Calculated properties

| crystal | space group | functional | K$_0$ [GPa] |
|---|---|---|---|
| AlNb3O6 | P6322 | r2SCAN | 183 |
| La$_3$BiS$_3$ | No. 198 | r²SCAN+rVV10 | 60 |